Simulation summary

barium nickel fluoride BaNiF6 (R-3m), biaxially strained by +4.5% in the (0001) plane
functional: AM05
remark: doubtful
CBM effective mass: 2.48 mₑ

cesium scandium fluoride Cs3ScF6 (Fm-3m), at the lattice parameters of Cs3TbF6
functional: PBEsol+U
CBM effective mass: 0.48 mₑ

ordered Sn0.5Ge0.5Se2 (P-42c)
functional: HSE06
CBM effective mass: 0.18 mₑ

Xe (P63/mmc), under 4.5 GPa
functional: EV93
CBM effective mass: 0.53 mₑ

magnesium ruthenium hydride Mg2RuH6 (Fm-3m), under 6 GPa
functional: r²SCAN
CBM effective mass: 0.72 mₑ

PbMg2SeTe2 (Cm), at the lattice parameters of PbCd2SeTe2
functional: r²SCAN
CBM effective mass: 0.67 mₑ

Pb2ZrO6 (P-3m1)
functional: PBEsol
remark: doubtful: the gap is so narrow that the bands may be inverted
CBM effective mass: 0.18 mₑ

gold aluminum gallium oxide Au2AlGaO4 (R-3m)
functional: GAM
CBM effective mass: 0.38 mₑ

NiAs-type MgTe, biaxially strained by +4.5% in the (0001) plane
functional: PBEsol
CBM effective mass: 0.28 mₑ

C7H11NO5 (P-1), -1% uniaxial strain along [010]
functional: r2SCAN+D3(BJ)
remark: doubtful
CBM effective mass: 7.19 mₑ

ilmenite-type ZnSnO3, under 10 GPa
functional: HSE06
CBM effective mass: 0.25 mₑ

Ag2HfSO6 (Fm-3m)
functional: r²SCAN
CBM effective mass: 0.33 mₑ

indium thallium fluoride InTlF6 (R-3)
functional: PBEsol
CBM effective mass: 0.53 mₑ

Li-Ac-Bi compound Li3AcBi2 (P-3m1)
functional: HSE06
CBM effective mass: 0.26 mₑ

CaBePH (P3m1)
functional: TASK
CBM effective mass: 0.51 mₑ

O3-NaCoO2 (R-3m), +1% [1-100] uniaxial strain, lateral dimensions fixed
functional: WC
remark: doubtful
CBM effective mass: 1.10 mₑ

sodium scandium chloride Na3ScCl6 (R3), at the lattice parameters of Na3LuCl6
functional: PBEsol
remark: doubtful
CBM effective mass: 5.80 mₑ

Ba4Ca2SnGeTe8 (C2/m), +3% shear strain between [001] and [010]
functional: r²SCAN
CBM effective mass: 0.42 mₑ

GaSbO4 (Pnc2)
functional: LDA
remark: doubtful
CBM effective mass: 0.21 mₑ

thallium indium fluoride TlInF2 (Amm2)
functional: TASK
CBM effective mass: 0.53 mₑ

C2H6Hg (P21/c), under 2 GPa
functional: r2SCAN+D3(BJ)
CBM effective mass: 0.83 mₑ

YbH4P2 (I41/amd)
functional: r²SCAN
CBM effective mass: 0.49 mₑ

sodium lanthanum titanium oxide NaLaTi2O6 (P4/mmm), at the lattice parameters of NaLaSn2O6
functional: PBEsol
remark: doubtful
CBM effective mass: 0.68 mₑ

Al2GeSe (I-42d), (001) biaxial strain, ε_∥ = -2.4%, ε_⊥ = 0
functional: r2SCAN+D3(BJ)
CBM effective mass: 0.32 mₑ

YAgSSe (P21), under 4 GPa
functional: optB88-vdW
CBM effective mass: 0.47 mₑ

Sr2MgH6 (P-3m1), +1% uniaxial strain along [11-20]
functional: r²SCAN
remark: doubtful
CBM effective mass: 0.43 mₑ

W2MoS4Te2 (Cm), -1% uniaxial strain along [010]
functional: r2SCAN+D3(BJ)
CBM effective mass: 0.64 mₑ

Ba4Au2AsP (P2/m)
functional: r²SCAN
remark: doubtful
CBM effective mass: 0.31 mₑ

InScB2N4 (P3m1)
functional: PBEsol
CBM effective mass: 0.41 mₑ

ordered Ga0.875Al0.125S (P3m1)
functional: vdW-DF2
CBM effective mass: 0.19 mₑ

LiH3N3C3Se3Cl (R3m)
functional: HSE06
remark: doubtful
CBM effective mass: 1.44 mₑ

rubidium silver fluoride RbAgF6 (R-3)
functional: PBEsol+D3(BJ)
remark: doubtful
CBM effective mass: 5.83 mₑ